BrH4K5 (space group R-3m, no. 166) | r2SCAN | formation energy: -0.63 eV/atom
AgGaSc (space group P-6m2, no. 187) | r2SCAN | density of states within about 0.2 eV of the Fermi level: 0.673 states/eV per atom | mean Fermi velocity: 4.453 10⁵ m/s
SrTiV2O8 (space group P-3m1), +1.2% biaxial strain in the (11-20) plane | HSE06 | strain normal to the (11-20) plane: -0.877 %
CO2 (space group Fm-3m) | rev-vdW-DF2 | density of states within about 0.4 eV of the Fermi level: 0.695 states/eV per atom | energy relative to the R-3c structure: 3434 meV/atom